1. ordered Sn0.1875Si0.3125Ge0.5 (Cm), Cm order with 54% unlike pairs: PET-OMat-S (machine-learned potential) energy relative to the Cm ordering with 50% unlike pairs -3.513 meV atom⁻¹
2. GaAl2N3 (Cm), Cm order with 39% unlike pairs: DFT-PBE energy relative to the Cm ordering with 50% unlike pairs 1.477 meV atom⁻¹
3. SnSSe (Cm), Cm order with 42% unlike pairs: PBE+D3(BJ) energy relative to the Cm ordering with 50% unlike pairs 0.600 meV atom⁻¹
4. ordered WS1.25Se0.75 (Cm), Cm order with 25% unlike pairs: MACE-MPA-0+D3(BJ) (machine-learned potential) energy relative to the Cm ordering with 50% unlike pairs -3.569 meV atom⁻¹
5. ordered WS0.75Se1.25 (Cm), Cm order with 55% unlike pairs: PET-OMat-S (machine-learned potential) (remark: doubtful: it includes the strain energy of another functional's geometry) energy relative to the Cm ordering with 50% unlike pairs -1.875 meV atom⁻¹
6. Ga2AlAs3 (Cm): PBE+D3(BJ) (remark: doubtful: it includes the strain energy of another functional's geometry) energy relative to the Cm ordering with 50% unlike pairs -0.911 meV atom⁻¹
7. InAl2Sb3 (Cm): vdW-DF (remark: doubtful: it includes the strain energy of another functional's geometry) energy relative to the Cm ordering with 50% unlike pairs 7.685 meV atom⁻¹
8. MgCdZnO3 (P1), P1 order with 53% unlike pairs: DFT-PBEsol energy relative to the Cm ordering with 50% unlike pairs -3.265 meV atom⁻¹
9. In3As2Sb (Cm), Cm order with 44% unlike pairs: DFT-PBEsol energy relative to the Cm ordering with 50% unlike pairs 4.134 meV atom⁻¹
10. InGa2N3 (P3m1): optB88-vdW (remark: doubtful: it includes the strain energy of another functional's geometry) energy relative to the Cm ordering with 50% unlike pairs 25.08 meV atom⁻¹
11. Nb3AsP2 (Cm), Cm order with 25% unlike pairs: DFT-PBE (remark: doubtful: it includes the strain energy of another functional's geometry) energy relative to the Cm ordering with 50% unlike pairs -3.464 meV atom⁻¹